Formula	Symmetry	System	Functional	Remark	Surface formation energy [J/m2]
monoclinic Ga<sub>2</sub>AlAs<sub>2</sub>Sb	Cm	(010) surface, 8.4 Å thick layer	PBEsol+D3	doubtful: it includes the strain energy of another functional's geometry	0.82
orthorhombic B<sub>3</sub>N<sub>2</sub>As	Imm2	(100) surface, 7.1 Å thick layer	DFT-LDA	-	0.83
trigonal Al<sub>2</sub>GaP<sub>2</sub>As	P3m1	(11-20) surface, 3.9 Å thick layer	DFT-LDA	doubtful: it includes the strain energy of another functional's geometry	0.83
monoclinic LaCu<sub>2</sub>InO<sub>4</sub>	C2/m	(010) surface, 9.1 Å thick layer	DFT (PBE)	-	0.56
hexagonal Li<sub>3</sub>Ag	P6<sub>3</sub>/mmc	(0001) surface, 11.6 Å thick layer	PET-OMAD-S (machine-learned potential)	-	0.60
wurtzite HgTe	P63mc	(11-20) surface, 9.2 Å film	DFT (PBEsol)	-	0.15
Sr2HfSiO6	Fm-3m	(110) surface, 5.5 Å film	MACE-MPA-0 (machine-learned potential)	-	2.10
Sc3InAlN5	I4mm	(110) surface, 4.5 Å film	DFT (PBEsol)	-	1.12
cubic NaLiSe	F-43m	(110) surface, 9.2 Å thick layer	DFT-LDA	doubtful: it includes the strain energy of another functional's geometry	0.43
MnP-type nickel germanide	-	(100) surface, 10.7 Å thick layer	revPBE	doubtful: it includes the strain energy of another functional's geometry	1.49
trigonal Sc<sub>2</sub>VN<sub>3</sub>	P-3m1	(10-10) surface, 10.5 Å thick layer	RPBE	doubtful: it includes the strain energy of another functional's geometry	2.25
rhombohedral Ga<sub>2</sub>Al<sub>3</sub>As<sub>4</sub>Sb	R3m	(11-20) surface, 6.1 Å thick layer	PET-MAD-S 1.6 (machine-learned potential)	-	0.76
orthorhombic Ta<sub>2</sub>NbSi<sub>6</sub>	C222	(001) surface, 13.1 Å thick layer	WC	doubtful: it includes the strain energy of another functional's geometry	2.59
hexagonal RhCo	P6<sub>3</sub>/mmc	(10-10) surface, 4.6 Å thick layer	DFT (PBE)	-	1.93
orthorhombic PdNiGeSi	Pmc2<sub>1</sub>	(010) surface, 11.8 Å thick layer	RPBE	doubtful: it includes the strain energy of another functional's geometry	1.19
beta-Ag2Te	P21/c	(001) surface, 11.4 Å film	PBE+D4	doubtful: it includes the strain energy of another functional's geometry	0.77